compound & functional & spacing [Å] \\
\hline
interface between Ni(001) and SnO2(110) & r²SCAN+rVV10 & 1.50 \\
interface between TiN(001) and KTaO3(110) & r²SCAN+rVV10 & 2.11 \\
W(110) on ZrO2(001) (baddeleyite structure) & r²SCAN+rVV10 & 1.42 \\
interface between Ru(0001) and TiC(110) & r²SCAN+rVV10 & 1.41 \\
interface between Ru(0001) and ZnF2(100) & r²SCAN+rVV10 & 1.99 \\
interface between Y(0001) and YF3(010) & r²SCAN+rVV10 & 2.00 \\
interface between Ir(001) and MgWO4(010) & r²SCAN+rVV10 & 2.16 \\
interface between Ir(001) and Y2Si2O7(110) & r²SCAN+rVV10 & 2.06 \\
interface between V(110) and ThO2(110) & r²SCAN+rVV10 & 1.44 \\
Pt(001) on Y2SiO5(−111) (X2 oxyorthosilicate structure) & r²SCAN+rVV10 & 1.79 \\
interface between V(110) and CaZrO3(001) & r²SCAN+rVV10 & 1.30 \\
interface between Ta(110) and SrHfO3(001) & r²SCAN+rVV10 & 1.75 \\
interface between Pt(001) and LiF(110) & r²SCAN+rVV10 & 2.45 \\
interface between Ru(0001) and Y2Si2O7(110) & r²SCAN+rVV10 & 2.19 \\
Ir(001) on Sc2Si2O7(111) (thortveitite structure) & r²SCAN+rVV10 & 1.61 \\
Ce(001) on K-ended KMgF3(001) (cubic perovskite structure) & r²SCAN+rVV10 & 3.00 \\
interface between Nb(110) and MgF2(110) & r²SCAN+rVV10 & 2.13 \\
interface between Fe(110) and ZnWO4(010) & r²SCAN+rVV10 & 1.72 \\
interface between V(110) and Sr-terminated SrHfO3(101) & r²SCAN+rVV10 & 2.35 \\
interface between Ta(110) and CaZrO3(001) & r²SCAN+rVV10 & 1.99 \\
Mo(110) on ZrO2(210) (polar orthorhombic hafnia structure) & r²SCAN+rVV10 & 1.89 \\